- monoclinic HfO2, O-site Te (Te_O), 3-coordinate O site, mean O–Hf bond length 2.08 Å, spin-only moments 0 μB (charge +2) and 1 μB (charge +1): HSE06 (remark: it has rearranged away from the named sites; one charge is never the lowest (negative U); the host also self-traps holes; such values missed their lab check) spectral width of the emission at T = 0 K (h⁺ capture, initial q = +1) 0.48 eV